| crystal | symmetry | case | theory | remark | result | observed |
|---|---|---|---|---|---|---|
| GeSb2Se4 | R-3m, No. 166 | uniaxial strain ∥ [0001]: -2.25% | DFT (LDA) | without LO-TO splitting | top optical phonon 209 cm-1 | - |
| PdAgCu | P3m1, No. 156 | - | DFT (PBEsol) | - | elastic constant C13 109.9 GPa; elastic constant C33 262.5 GPa; elastic constant C44 47.81 GPa; Drude plasma energy (mean over directions) 6.716 eV; Drude plasma energy (in the basal plane) 6.890 eV; Drude plasma energy (along c) 6.353 eV | - |
| Ti3IrGa5 | P-62m, No. 189 | constrained to the Zr3IrGa5 lattice | DFT (r2SCAN) | - | density of states within about 0.2 eV of the Fermi level 0.609 states/eV per atom | - |
| InSbO2 | R-3m | - | hybrid DFT (HSE06) | - | energy of formation -1.14 eV/atom | - |
| kawazulite (Te2Bi2Se) | - | - | HSE06+D3 | - | density 7.668 g/cm³; mean distance to the nearest neighbour 3.040 Å; lattice constant a 4.290 Å; lattice constant c 30.65 Å; mean distance from the Bi site to its 6 nearest neighbours 3.058 Å | density 8.08 g/cm³ (kawazulite, calculated from X-ray cell), a = 4.28, c = 29.86 Å (tetradymite type, hexagonal axes) |
| Zr4CN2 | I-4m2, No. 119 | - | HSEsol | - | computed band gap 0.00 eV | - |
| Hf3Al2B4 | R32 | -1.6% uniaxial strain along [1-100] | BEEF-vdW | - | volume 12.4 Å³/atom | - |
| Cs2SnHgBr6 | R-3 | +3.6% biaxial strain in the (0001) plane, other dimensions held | evGW0@r2SCAN | - | computed smallest direct gap 2.231 eV | - |